Computed values

Compound & Case & Method & Elastic strain energy [meV atom⁻¹] & Half-trace of the in-plane stress tensor (compression negative) [GPa] \\
\hline
SrSi2-type BaSi2 & +2.4% biaxial (001) strain at constant perpendicular cell length & PET-OMat-S (machine-learned potential) & 9.802 & 2.359 \\